First-principles data

- CoNiPt (P3m1): EAM (force field) elastic constant C44 53.82 GPa, Poisson's ratio (Hill average) 0.360, longitudinal speed of sound in a polycrystal 4.317 km/s, transverse speed of sound in a polycrystal 2.019 km/s, elastic Debye temperature 293.9 K
- CrZrHfN3 (I4mm), on the lattice of CrTiHfN3: SCAN magnetic moment 0.3 μB per atom